SrSn4Se3S2 (space group Immm) / HSE06 (remark: doubtful: it includes the strain energy of another functional's geometry) / alloy formation enthalpy from the Immm parent compounds SrSn$_{4}$Se$_{5}$ and SrSn$_{4}$S$_{5}$ -0.111 meV/atom